First-principles data

α-AlF3(01-12) at the hexacoordinated surface site, ligand transfer F* + SiCl4 → Cl* + SiFCl3, which hands Cl to a top Al atom (originally bonded to 6 F; already with 1 Cl in place of as many F), A = 1.92 nm² per surface cell by r²SCAN+rVV10 => Bader charge of the reacting F atom at the transition state -0.91 e, Bader charge of the reacting Si atom at the transition state 3.04 e, Bader charge of the reacting Cl atom at the transition state -0.73 e
Re(0001) with 3.8×10¹⁴ F/cm² on its terrace, etch step *ReF5 + *F → ReF6(g) (the Re is an adatom, and takes F from the terrace), A = 1.05 nm² per surface cell by r²SCAN+rVV10 => Bader charge of the reacting F atom at the transition state -0.67 e
Mo(110) with 0.9 F per nm² on its terrace, etch step *MoF2 + *F → MoF3(g) (the Mo is an adatom, and takes F from the terrace), 1.12 nm² cell by r²SCAN+rVV10 => Bader charge of the reacting F atom at the transition state -0.73 e
Cu(100) with 3.9×10¹⁴ F/cm² on its terrace, etch step *CuF + *F → CuF2(g) (the Cu is an adatom, and takes F from the terrace), A = 1.01 nm² per surface cell by r²SCAN+rVV10 => Bader charge of the reacting F atom at the transition state -0.72 e
(0001) facet of LaF3, ligand transfer F* + AlCl(CH3)2 → Cl* + AlF(CH3)2, which hands Cl to a top La atom (originally bonded to 9 F), A = 1.33 nm² per surface cell by r²SCAN+rVV10 (remark: the saddle may be that of another motion) => Bader charge of the reacting F atom at the transition state -0.88 e, Bader charge of the reacting Al atom at the transition state 2.42 e, Bader charge of the reacting Cl atom at the transition state -0.76 e
Nb(110) with 0.8×10¹⁴ F/cm² on its terrace, etch step *Nb + *F → NbF(g) (the Nb is an adatom, and takes F from the terrace), A = 1.23 nm² per surface cell by r²SCAN+rVV10 => Bader charge of the reacting F atom at the transition state -0.82 e
clean tungsten (110) surface, reaction C5HF6O2* + H2O → Hhfac + OH* at a full inhibitor layer of hexafluoroacetylacetone (enol) (bound by Hhfac → C5HO2F6* + ½ H2; 2.0 per nm²), slab cell with a surface area of 1.48 nm² by r²SCAN+rVV10 => Bader charge of the reacting F atom at the transition state -0.68 e, Bader charge of the reacting H atom at the transition state 0.66 e